crystal; case; functional; E_HOMO − E_vac (atom side) [eV]; LUMO energy relative to the vacuum level on the atom's side [eV]
one Hf atom on free-standing monolayer 1H-WS2 with one W vacancy; where it lands, in a periodic sheet of 80 atoms; r2SCAN+rVV10; -5.82; -5.57
lone ruthenium atom on a free-standing one-layer 1H-MoS₂ membrane with one missing S atom in the top face; where it lands from above, in a periodic sheet of 80 atoms; HSE06+rVV10 on r2SCAN+rVV10 geometries; -5.97; -4.16
isolated Cu atom on substrate-free 1H-WS₂ single layer with a through-thickness S divacancy, one S atom missing from each face at the same lateral site; where it lands, in a periodic sheet of 79 atoms; HSE06+rVV10 on r2SCAN+rVV10 geometries; -5.11; -4.22
single Ru adatom on free-standing pristine monolayer 1H-WSe₂ under 4% biaxial tensile strain; where it lands, in a periodic sheet of 81 atoms; r2SCAN+rVV10; -4.88; -4.10
one In atom on free-standing monolayer 1H-MoS2 with two S vacancies, one in each face and as close as they can be; where it lands, in a periodic sheet of 79 atoms; r2SCAN+rVV10; -5.18; -4.60
Pt adatom on a free-standing 1T-ZrS₂ monolayer with a nearest-neighbour S divacancy across the layer, one vacancy in the top and one in the bottom face; where it lands, in a periodic sheet of 46 atoms; HSE06+rVV10 on r2SCAN+rVV10 geometries; -5.19; -4.88
single Ag atom on unsupported monolayer hexagonal BN with a six-atom ring hole passivated by 6 H, one per rim atom; where it lands, in a periodic sheet of 72 atoms; HSE06+rVV10 on r2SCAN+rVV10 geometries; -4.57; -3.11
Rh adatom on a free-standing 1T-SnS₂ monolayer with a nearest-neighbour S divacancy across the layer, one vacancy in the top and one in the bottom face; where it lands, in a periodic sheet of 46 atoms; HSE06+rVV10 on r2SCAN+rVV10 geometries; -6.10; -5.22